bond scission in adsorbed SiCl$_3$I yielding SiCl$_2$I* + Cl* on the Ni/Si termination of NiSi(010) (Miller indices for b < a < c) by harmonic transition-state theory on RPBE//rev-vdW-DF2 (remark: only an estimate, as no saddle converged) => log10 of the reverse rate constant in s⁻¹ at 300 °C, per site at unit coverages 0.9, log10 of the reaction probability per gas-surface collision at 300 °C -9.7
hydroxylated wurtzite ZnO(0001), with 5.6 bridging OH per nm², surface O atom (bonded to H and Zn, and to Sn of the adsorbate; donating an H bond to O; 0.6 Å above the adsorbate-free surface's top heavy atom) beside the adsorbed product of the step O-H* + SnMe(NMe2)3 → O-SnMe(NMe2)2* + HNMe2, coverage 0.92 per nm² by r2SCAN ΔSCF on r2SCAN+rVV10 geometries (remark: its lab check passed, but had no case like this; the slab has an unscreened polarization field; the product may have lower forms) => final-state relaxation term in BE(O 1s) − BE(substrate O 1s) 0.89 eV
antipolar Pbca Hf$_{0.5}$Zr$_{0.5}$O$_2$ (210) slab in vacuum (8 cation layers), indexed with a = 10.0 Å, b = 5.2 Å, c = 5.1 Å, alternating Hf/Zr layers, coverage of 3 H$_2$O per 73 Å² surface cell on each side by r2SCAN+rVV10 (remark: not checked against measurements; sensitive to the arrangement of H) => mean metal–ligand bond distance ⟨d⟩ in metal layer 7 numbered from the termination with the higher vacuum level 2.141 Å, mean metal–ligand bond distance ⟨d⟩ in metal layer 8 numbered from the termination with the higher vacuum level 2.096 Å
a-Ir$_{35}$Ta$_{65}$, quenched from the melt by PBEsol (remark: not fully relaxed; a learned potential made the glass) => minimum Ir–Ir interatomic distance 2.53 Å, d$_{min}$(Ir–Ta) 2.42 Å, minimum Ta–Ta interatomic distance 2.55 Å